DFT results

Crystal	System	Theory	Al-N distance in the transition state (breaking bond) [Å]	Magnitude of the transition state's imaginary frequency (rigid slab) [cm-1]	Net Bader charge on the adsorbate in the transition state [e]	Zero-point correction to the forward barrier [eV]
Al(iPr-amd)Cl2* → AlCl2* + iPr-amd* on Al/Ni-terminated NiAl(110)	iPr-amd: N,N'-diisopropylacetamidinate	rev-vdW-DF2	2.90	77	-0.54	-0.05
transfer of one N(CH3)2 ligand from adsorbed Al(N(CH3)2)2I to the Al/Sc-terminated Al3Sc(111) surface to leave adsorbed Al(N(CH3)2)I	-	rev-vdW-DF2	2.77	112	-1.27	-0.06